Calculated properties

Calculations on GaInMgF<sub>6</sub> [P312] with DFT-HSE06 yield an electronic permittivity of 2.34, a refractive index of 1.53, a birefringence of 0.010, a reflectance below the gap of 0.044 and an electronic polarisability of 10.4 Å³ per formula unit.
With DFT-r2SCAN, we obtain for Sn<sub>2</sub>CaBa<sub>3</sub> [Ibam] an electronic permittivity of 14.7, an ionic permittivity of 14.9, a refractive index of 3.83, a birefringence of 0.135, a reflectance below the gap of 0.343 and an electronic polarisability of 50.4 Å³ per formula unit.
Calculations on Y2ZnS4 [Pnma] with DFT-HSE06 yield an electronic permittivity of 5.14, a refractive index of 2.27, a birefringence of 0.015, a reflectance below the gap of 0.151 and an electronic polarisability of 23.3 Å³ per formula unit.
With DFT-HSE06, we obtain for Sn<sub>2</sub>SrBa<sub>2</sub>O<sub>7</sub> [I4/mmm] an electronic permittivity of 3.79, a refractive index of 1.95, a birefringence of 0.010, a reflectance below the gap of 0.103 and an electronic polarisability of 20.8 Å³ per formula unit.